Simulation summary

- isolated Sn atom adsorbed at the B-type ledge of Zn(0001) (triangular microfacet geometry): r2SCAN+rVV10 (remark: this method missed its lab check on barriers) migration barrier along the step bottom, by hopping 0.165 eV, downhill hopping barrier across the step, from the upper edge 0.764 eV, step-edge exchange barrier for downward transport, referenced to the adatom at the upper edge 0.297 eV
- one adsorbed Al atom at an A-type step (square microfacet) of Al(111) with an alternating Al–W step edge: DFT-PBEsol (remark: the same calculation in r2SCAN+rVV10 missed its lab check on barriers; the adatom is metastable, as it's lower once it enters or rearranges the surface; probably depends on the cell's size; the added element's arrangement is assumed) migration barrier along the step bottom, by hopping 0.752 eV, downhill hopping barrier across the step, from the upper edge 0.005 eV, ΔEES for the hopping mechanism, ETS(descent) − ETS(terrace) -0.091 eV, step-edge exchange barrier for downward transport, referenced to the adatom at the upper edge 0.005 eV